With DFT-PBEsol, we obtain for FeIr2Cd3 (space group P4/mmm, no. 123) (remark: not the ground state) a heat of formation of 0.36 eV atom⁻¹.
Calculations on Al2S2Te (space group C2/m, no. 12) with HISS yield a calculated VBM–CBM gap of 1.59 eV.
With DFT-PBEsol, we obtain for rutile TiO2 (space group P4_2/mnm, no. 136) (+1.8% shear, axes [110] and [001]) (remark: without LO-TO splitting) a highest optical phonon frequency at Γ of 795 cm⁻¹. When unstrained TiO2 (rutile, P42/mnm) is measured, the highest zone-centre phonon is 826 cm⁻¹ (B2g, highest Raman-active mode).
With HISS, we obtain for Ga4AlAs3Sb2 (space group R3m, no. 160) (biaxially strained by +2.4% in the (10-10) plane) a calculated min. direct gap of 0.418 eV, an E_strain of 13.55 meV atom⁻¹ and a mean in-plane stress σ_∥ (positive = tensile) of 3.515 GPa.
With optB88-vdW, we obtain for Ca2NiAuIn4 (space group Amm2, no. 38) a DOS near E_F (about ±0.4 eV) of 0.422 states/eV per atom.
Calculations on Ba2AlTaO6 (space group Fm-3m, no. 225) (at a pressure of 15 GPa) with PET-OMat-S (machine-learned potential) yield a V/N of 12.1 A^3/atom.
With SevenNet-0+D3(BJ) (machine-learned potential), we obtain for Rb2CdF2I2 (space group I4/mmm, no. 139) (biaxially strained by -0.5% in the (001) plane) an E_strain of 0.265 meV atom⁻¹ and a mean in-plane stress σ_∥ (positive = tensile) of -0.303 GPa.
Calculations on MgIn2SeS3 (space group P1) with DFT-PBEsol yield a frequency of the lowest Γ-point optical mode (negative values denote imaginary frequencies) of 74.66 cm⁻¹, a one-third of the trace of the high-frequency dielectric tensor of 5.923 and an isotropically averaged refractive index n(λ → ∞) of 2.434.
Calculations on Hf3STe2Se3 (space group P1) with rVV10 yield an energy relative to the composition-weighted average of Hf3SSe5 and Hf3STe5 in their R3 forms of 6.797 meV atom⁻¹.
Calculations on Be3MgTe4 (space group P-43m, no. 215) with DFT-HSE06 yield a frequency of the lowest Γ-point optical mode (negative values denote imaginary frequencies) of 82.21 cm⁻¹.
With DFT-PBEsol, we obtain for RbB3S5 (space group P1, no. 1) (using the KB3S5 cell parameters) (remark: without LO-TO splitting) a highest optical phonon frequency at Γ of 963 cm⁻¹.
Calculations on In2GaAsSb2 (space group P3m1, no. 156) (biaxially strained by -0.75% in the (0001) plane) with SevenNet-0+D3(BJ) (machine-learned potential) yield a V/N of 30.4 A^3/atom.